Calculated properties

- a free-standing (111) film of 5 cation layers cut from polar orthorhombic (Pca21) ZrO2, polar axis c, in-plane lattice relaxed, with areas as cut, with 1 × (OH⁻ added on the positive face and H⁺ added on the negative face) per 46 Å² cell: r²SCAN+rVV10 (remark: not checked against measurements) ⟨d(M–OH)⟩ for μ_2-OH on the P− face 2.20 Å, mean Bader charge of μ_2-OH on the face at the negative end of the polarization -0.71 e
- unsupported 6-cation-layer slab model of the rutile (P42/mnm) TiO2 (101) surface, 2×1 cell, with 3 H2O taken up on each face per 50 Å² cell: r²SCAN+rVV10 (remark: not checked against measurements; sensitive to the arrangement of H) avg. bond length of OH bound to 2 cations (lower-E_vac face) 2.01 Å, average Bader charge of OH bridging 2 cations on the termination with the lower vacuum level -0.62 e, mean bond distance of H2O attached to 1 cation on the side with the lower vacuum level 2.18 Å, average Bader charge of H2O bonded to 1 cation on the surface with the lower vacuum level 0.02 e
- theta-Al2O3 (001) slab model (space group C2/m, 6 cation layers, no substrate), indexed on a 11.8 × 2.9 × 5.6 Å cell, 2×1 cell, with 2 NH3 taken up on each face per 34 Å² cell: r²SCAN+rVV10 (remark: not checked against measurements) ⟨dM–OH⟩ for surface μ_2-OH 1.85 Å, average Bader charge of surface OH bonded to 2 cations -0.89 e
- M-phase (P21/c) Hf0.5Zr0.5O2 (100) film with 6 layers of metal ions and vacuum on both sides, Hf and Zr in alternate planes, with 1 H2O taken up on each face per 27 Å² cell: r²SCAN+rVV10 (remark: not checked against measurements) ⟨dM–OH⟩ for surface μ_2-OH 2.11 Å, average Bader charge of surface OH bonded to 2 cations -0.66 e
- a free-standing (111) film of 5 cation layers cut from polar orthorhombic (Pca21) HfO2, polar axis c, with 5 H2O taken up on each face per 45 Å² cell: r²SCAN+rVV10 (remark: not checked against measurements) ⟨d(M–OH)⟩ for μ_2-OH on the P− face 2.14 Å, mean Bader charge of μ_2-OH on the face at the negative end of the polarization -0.68 e, mean Bader charge of H2O bound to no cations (at the polarization's negative face) 0.01 e, average bond length of H2O coordinated to 1 cation on the negatively polarized surface 2.22 Å, average Bader charge of H2O coordinated to 1 cation on the negatively polarized surface 0.01 e